Calculated properties

Compound  Space group  Functional  Result
OsPt2Sb2As2Te2  Pca21  hybrid DFT (HSE06)  calculated smallest direct band-gap energy Eg,dir 0.56 eV; calculated electronic band gap Eg with SOC included 0.26 eV
rhombohedral GaO12P3Ti2  R-3c, rhombohedral  hybrid DFT (HSE06)  calculated smallest direct band-gap energy Eg,dir 3.67 eV; ρ 3.18 g cm⁻³